r²SCAN molecular dynamics gives a PKA on the O sublattice of InGaZnO4 (IGZO) (layered, Ga/Zn-ordered structure, axes b < a < c, bonded to 3 In and 1 Zn, 182-atom cell at 0 K, kicked along [-0.74 1 -0.52], 51° from pointing at a bonded neighbour, on a line that passes 0.7 Å from the Ga atom 3.8 Å ahead, one trajectory after a recoil of 17.2 eV) (remark: may be off, as a trajectory didn't conserve energy well; may depend on the k-points and the cell's size) an E_pot(t = 312.18 fs) − E_pot(perfect crystal) of 9.97 eV and an E_pot(t = 469.68 fs) − E_pot(perfect crystal) of 8.95 eV.
HSE06 on r²SCAN geometries predicts that a PKA on the C sublattice of SiC (silicon carbide) (space group P63mc) (one simulation of a 27.1 eV primary knock-on atom with 4 bonds to Si on one of the crystallographically distinct 4H sites, supercell of 192 atoms at 0 K, launched in the [-1 0.52 0.48 0.73] direction, 45° from head-on to a bonded atom, along a line missing the silicon atom 4.3 Å ahead by 0.9 Å) (remark: not checked against measurements) has an excess potential energy ΔE_pot over the pristine lattice at the trajectory's highest-energy snapshot of 23.12 eV.
RPBE on r²SCAN geometries gives a PKA on the Se sublattice of WSe2 (tungsten diselenide) (2H polytype, bonded to 3 W, 168-atom cell at 0 K, r2SCAN+rVV10 lattice, recoil about 3° off [11-20] and 47° from a bonded neighbour, impact parameter 0.2 Å to the Se atom 3.3 Å ahead, single trajectory at 29.7 eV recoil energy) (remark: not checked against measurements) an excess potential energy ΔE_pot over the pristine lattice at the trajectory's highest-energy snapshot of 21.95 eV.
r²SCAN molecular dynamics gives a recoiling Te atom in Sb2Te3 (tetradymite structure, bonded to 3 Sb, 140-atom cell at 0 K, at r2SCAN+rVV10's lattice, kicked along [-0.48 1 -0.52 -0.01], 46° from pointing at a bonded neighbour, on a line that passes 0.2 Å from the Te atom 4.3 Å ahead, one trajectory after a recoil of 14.3 eV) an E_pot(t = 7.62 fs) − E_pot(perfect crystal) of 0.24 eV, an E_pot(t = 12.51 fs) − E_pot(perfect crystal) of 0.64 eV, an E_pot(t = 17.49 fs) − E_pot(perfect crystal) of 1.26 eV, an E_pot(t = 25.22 fs) − E_pot(perfect crystal) of 2.44 eV, an E_pot(t = 36.23 fs) − E_pot(perfect crystal) of 3.58 eV and an E_pot(t = 54.71 fs) − E_pot(perfect crystal) of 6.02 eV.